Calculated properties

| compound | space group | case | functional | remark | result |
|---|---|---|---|---|---|
| tetragonal MgPt$_{6}$Sn | P4/mmm, No. 123 | neutral Mg-on-Sn antisite (MgSn), 32-atom cell | MS0 | - | N(E) within ~0.4 eV of E$_{F}$ 0.619 states/eV per atom |
| triclinic Na$_{3}$LiWO$_{5}$ | P$\bar{1}$, No. 2 | (010) face, 11.4 Å film | PBEsol | - | computed lowest direct bandgap 3.175 eV |
| orthorhombic PbCd$_{3}$Se$_{2}$Te$_{2}$ | Amm2, No. 38 | (010) face, 10.1 Å film | PBEsol | - | γ$_{surf}$ 0.2 J m⁻² |
| Hf6In2N | P-3m1 | (0001) surface, 5.1 Å film | HSE06 | doubtful: it includes the strain energy of another functional's geometry | γ$_{surf}$ 1.8 J m⁻² |
| monoclinic Ba$_{3}$SrPd$_{4}$Te$_{4}$ | C2, No. 5 | - | PBEsol | doubtful: the gap is so narrow that the bands may be inverted | hole effective mass (harmonic mean over directions) 0.402 m₀ |
| Hf2AsP | R3m | (11-20) surface, 9.1 Å film | mBEEF | - | E$_{vac}$ − E$_{F}$ 4.1 eV |
| monoclinic Y$_{2}$AlN$_{3}$ | C2/m, No. 12 | - | PBEsol | - | bulk modulus K 154 GPa |
| monoclinic TaSnSe$_{4}$ | C2/m, No. 12 | isolated sheet, 1 layer | HSE06+D3(BJ) | doubtful: it includes the strain energy of another functional's geometry | ΔE$_{f}$ -0.4 eV/atom |